According to r²SCAN+rVV10, Pb6Y2HfSn2Te13 (P-1) has a formation energy of -0.72 eV/atom.
According to r²SCAN+rVV10, Li5Ga11Sb6SiSe12 (P1) has a formation energy of -0.69 eV/atom.